[r2SCAN] Be3CdS3Se (R3m): lowest zone-center optical phonon frequency (negative if imaginary) = 47.92 cm⁻¹, average electronic part of the relative permittivity = 5.502, isotropically averaged refractive index n(λ → ∞) = 2.345
[PBE] rhombohedral silver nitrate (No. 167) (remark: without LO-TO splitting): maximum zone-center phonon frequency (no LO-TO splitting) = 1253 cm⁻¹
[PBEsol] tetragonal Ta2Te5 (No. 139) (remark: without LO-TO splitting): maximum zone-center phonon frequency (no LO-TO splitting) = 242 cm⁻¹
[PBEsol] rhombohedral Al3Ga2PSb4 (No. 160), +1% isotropic strain within the (0001) plane: strain energy per atom = 1.878 meV per atom, average in-plane stress (tensile positive) = 1.164 GPa